Computed values

r2SCAN+rVV10 predicts that the reaction [C2H3O2]* + HfCp2Cl2 → Cl* + [C2H3O2]Hf(C5H5)2Cl* (HfCp2Cl2 = dichlorobis(cyclopentadienyl)hafnium) at a full inhibitor layer of acetic acid (bound by AcOH → C2H3O2* + ½ H2; 6.7 per nm²), less one molecule per cell, on clean Cu(111) (1.48 nm² cell) has an atoms-in-molecules (AIM) charge of the reacting Cu atom at the transition state of 0.02 e, an atoms-in-molecules (AIM) charge of the reacting O atom at the transition state of -1.27 e, an atoms-in-molecules (AIM) charge of the reacting Hf atom at the transition state of 2.30 e and an atoms-in-molecules (AIM) charge of the reacting Cl atom at the transition state of -0.66 e.